According to optB88-vdW, Y5Ga2Ge2 (Cm, #8) (remark: doubtful: it includes the strain energy of another functional's geometry) has an energy of mixing from Y5Ga4 and Y5Ge4 in the C2/m structure of -18.58 meV/atom.